Simulation summary

Crystal; Symmetry; System; Functional; Remark; Result; measured
TiNiGe; Pnma, no. 62; under 6 GPa pressure; PBEsol; -; "longest Ni bond length in the first coordination shell 2.922 Å; relative volume change -3.062 %"; -
ScCu₂InO₄; P2/m, no. 10; +1% (001) biaxial strain, out-of-plane dimension fixed; revPBE; -; "E_strained − E_unstrained 1.995 meV per atom; direction-averaged in-plane stress σip (positive for tension) 2.180 GPa"; -
SnGeSeTe; -; sheet, -1.6% uniaxial strain along a shortest lattice vector; rSCAN; doubtful; IP 4.07 eV; -
AuGaSSe; Cm, no. 8; -; r²SCAN+D3(BJ); -; "a 10.17 Å; b lattice parameter 4.344 Å; unit-cell edge length c 4.057 Å; density ρ 7.027 g/cm^3; average nearest-neighbor distance 2.383 Å; β (conventional cell) 94.73 deg"; -
Sc₂CF₂; P3̄m1, no. 164; -; SevenNet-l3i5 (machine-learned potential); without LO-TO splitting; ω_max(Γ) 504 1/cm; -
Mg₄GeSnO₈; P2/m, no. 10; -; LDA+U; -; effective mass of electrons 0.31 m₀; -
MgTlH3; Pm-3m; +2% biaxial strain in the (110) plane; PBE; -; "lowest Γ-point phonon frequency excluding acoustic modes (imaginary reported as negative) 47.73 1/cm; relative permittivity εr (electronic contribution, averaged over directions) 6.859"; -
Si3Ge3N8; Cc; -; PBEsol; -; average volume per atom 11.4 Å3/atom; -
InTaO₂; R3̄m, no. 166; -; PBEsol; -; "a 2.995 Å; unit-cell edge length c 23.34 Å; density ρ 9.006 g/cm^3; average nearest-neighbor distance 2.323 Å; shortest center-to-vertex distance in the In coordination polyhedron 2.995 Å; longest In bond length in the first coordination shell 3.207 Å"; -
hcp elemental cadmium; -; under 4 GPa pressure; PBEsol; -; "a 2.931 Å; unit-cell edge length c 5.302 Å; density ρ 9.461 g/cm^3; average nearest-neighbor distance 2.931 Å; shortest center-to-vertex distance in the Cd coordination polyhedron 2.931 Å; longest Cd bond length in the first coordination shell 3.145 Å"; "Cd (P63/mmc) at ambient pressure: a = 2.979, c = 5.617 Å (293 K); Cd (distorted hexagonal, P63/mmc) at ambient pressure: density = 8.65 g/cm³"
NaGdGa₆; P4/mmm, no. 123; -1.5% (110) biaxial strain; PBE; -; average volume per atom 19.4 Å3/atom; -
La₂PbHfO₆; R3̄, no. 148; -; PBEsol; -; "hole effective mass (harmonic mean over directions) 0.900 m₀; Hill shear modulus 45.57 GPa; Hill-averaged Young's modulus 118.3 GPa; elastic stiffness constant C11 211.2 GPa; elastic stiffness constant C12 111.3 GPa"; -